Simulation summary

formula & symmetry & system & theory & result & experimental value \\
\hline
SnTaSe$_4$ & - & isolated sheet, in-plane strain: -1%, biaxial & DFT (PBE) & average nearest-neighbor distance 2.629 Å; out-of-plane distance between the outermost atoms 3.162 Å; shortest center-to-vertex distance in the Se coordination polyhedron 2.593 Å; longest Se–neighbour distance in the first coordination sphere 2.800 Å & - \\
HfO2 & Pbca & +2.4% biaxial strain in the (001) plane, other dimensions held & HSE06@PBE & theoretical E$_g$^dir 5.798 eV & unstrained HfO2 (phase not stated): smallest direct gap = 5.9 eV \\
LiGaMo2O8 & P-1 & -3.6% biaxial strain in the (010) plane, other dimensions held & DFT (PBEsol) & static dielectric constant κ 11 & - \\
PtCoGeSi & P2$_1$ & +2.4% axial strain in the [100] direction & DFT (PBE) & longest Pt–neighbour distance in the first coordination sphere 2.955 Å; ⟨ε$_⊥$⟩ -1.088 % & - \\